Computed values

polar Pca2_1 Hf0.5Zr0.5O2(001) slab between the Ti faces of two TiN(111) electrodes shorted together, 8 cation layers thick, ordered alloy, rock-salt TiN strained to match the film, abrupt interfaces, single domain, polarization referenced to cubic fluorite, 1/2 extra O per outermost cation at the top interface, polarization pointing toward that interface by r2SCAN+rVV10 (remark: the same calculation in HSE06 missed its lab check; electrons in the film probably pin an interface's barrier) -> n-type SBH (polarization into the interface) 0.48 eV